First-principles data

Q: What does HSE06 on r2SCAN geometries give for an O atom (bonded to 2 In and 2 Zn; 3.92 Å from the defect) at interstitial H (charge -1; as a hydroxyl; nearest metals Zn at 2.4 Å, Ga at 2.5 Å, Ga at 2.5 Å, In at 2.7 Å and Zn at 3.2 Å) in InGaZnO4 in the amorphous phase (remark: such values missed their lab check; a learned potential made the glass; metals trap two of the electrons, and in HSE06 such forms are almost never as stable as charge +1; includes a lasting rearrangement of the glass)?
A: The ¹⁷O QCC (C_Q) is 1.65 MHz.